VZn2 (space group P6/mmm) | PBEsol+DMFT (remark: not the ground state) | largest lasting moment of a d shell in the paramagnet 2.312 μB | largest instantaneous moment of a d shell 2.893 μB
distrontium copper trioxide (space group Immm), +1% isotropic strain within the (010) plane | PBEsol+DMFT | largest lasting moment of a d shell in the paramagnet 0.154 μB | largest instantaneous moment of a d shell 0.764 μB | mass enhancement of the quasiparticles 1.666
NiPSe (space group P3m1) | PBEsol+DMFT | largest lasting moment of a d shell in the paramagnet 0.042 μB | largest instantaneous moment of a d shell 1.036 μB | mass enhancement of the quasiparticles 1.063
Zr2VN3 (space group C2/m) | PBEsol+DMFT | largest lasting moment of a d shell in the paramagnet 2.054 μB | largest instantaneous moment of a d shell 2.482 μB
BaRh3Al2 (space group P6/mmm), fixed BaRh3Sn2 cell | PBEsol+DMFT | largest lasting moment of a d shell in the paramagnet 0.066 μB | largest instantaneous moment of a d shell 1.124 μB | mass enhancement of the quasiparticles 1.141
L12 Mn3Ge | PBEsol+DMFT | largest lasting moment of a d shell in the paramagnet 2.841 μB | largest instantaneous moment of a d shell 3.201 μB
VWTaRu (space group F-43m) | PBEsol+DMFT | largest lasting moment of a d shell in the paramagnet 0.194 μB | largest instantaneous moment of a d shell 1.856 μB | mass enhancement of the quasiparticles 1.147
Fe2Pd2Al (space group R-3m), fixed Fe2Co2Al cell | PBEsol+DMFT | largest lasting moment of a d shell in the paramagnet 2.119 μB | largest instantaneous moment of a d shell 2.480 μB
Ti6CN5 (space group P-31m) | PBEsol+DMFT | largest lasting moment of a d shell in the paramagnet 0.066 μB | largest instantaneous moment of a d shell 1.449 μB | mass enhancement of the quasiparticles 1.137
PdO2F (space group C2221) | PBEsol+DMFT | largest lasting moment of a d shell in the paramagnet 0.701 μB | largest instantaneous moment of a d shell 1.276 μB
ZrMo2N3 (space group P4/mmm) | PBEsol+DMFT | largest lasting moment of a d shell in the paramagnet 0.297 μB | largest instantaneous moment of a d shell 1.738 μB | mass enhancement of the quasiparticles 1.259
CoCu2Ni (space group C2/m) | PBEsol+DMFT | largest lasting moment of a d shell in the paramagnet 0.991 μB | largest instantaneous moment of a d shell 1.645 μB | mass enhancement of the quasiparticles 2.551
Ni2CuAl (space group P4/mmm) | PBEsol+DMFT | largest lasting moment of a d shell in the paramagnet 0.028 μB | largest instantaneous moment of a d shell 0.961 μB | mass enhancement of the quasiparticles 1.226
Ru2GaP (space group P4/mmm) | PBEsol+DMFT | largest lasting moment of a d shell in the paramagnet 0.008 μB | largest instantaneous moment of a d shell 1.459 μB | mass enhancement of the quasiparticles 1.089
WV2C2Si (space group P63/mmc) | PBEsol+DMFT | largest lasting moment of a d shell in the paramagnet 0.240 μB | largest instantaneous moment of a d shell 1.804 μB | mass enhancement of the quasiparticles 1.205
TiTa4 (space group R-3m), -1.2% biaxial strain in the (0001) plane | PBEsol+DMFT | largest lasting moment of a d shell in the paramagnet 0.246 μB | largest instantaneous moment of a d shell 1.621 μB | mass enhancement of the quasiparticles 1.067
cubic ruthenium ditelluride | PBEsol+DMFT | largest lasting moment of a d shell in the paramagnet 0.000 μB | largest instantaneous moment of a d shell 1.334 μB
W3VCN (space group Imm2), +3% biaxial strain in the (010) plane, other dimensions held | PBEsol+DMFT | largest lasting moment of a d shell in the paramagnet 0.205 μB | largest instantaneous moment of a d shell 1.825 μB | mass enhancement of the quasiparticles 1.136
Ti2InAl (space group P4/mmm) | PBEsol+DMFT | largest lasting moment of a d shell in the paramagnet 0.310 μB | largest instantaneous moment of a d shell 1.666 μB | mass enhancement of the quasiparticles 1.334
RuIrNi2Al4 (space group Pmm2) | PBEsol+DMFT | largest lasting moment of a d shell in the paramagnet 0.098 μB | largest instantaneous moment of a d shell 1.348 μB | mass enhancement of the quasiparticles 1.177
VRu2Si (space group Fm-3m), at p = 10 GPa | PBEsol+DMFT (remark: not the ground state) | largest lasting moment of a d shell in the paramagnet 0.680 μB | largest instantaneous moment of a d shell 1.894 μB | mass enhancement of the quasiparticles 1.661
CoTeI (space group Pmmn), uniaxial strain ∥ [100]: +1.6% | PBEsol+DMFT | largest lasting moment of a d shell in the paramagnet 0.193 μB | largest instantaneous moment of a d shell 1.360 μB | mass enhancement of the quasiparticles 1.539
ilmenite NiTiO3 (space group R-3) | PBEsol+DMFT (remark: not the ground state) | largest lasting moment of a d shell in the paramagnet 1.855 μB | largest instantaneous moment of a d shell 1.898 μB
Cs2MoOBr5 (space group I4mm), +3% (001) biaxial strain, out-of-plane dimension fixed | PBEsol+DMFT | largest lasting moment of a d shell in the paramagnet 0.941 μB | largest instantaneous moment of a d shell 1.764 μB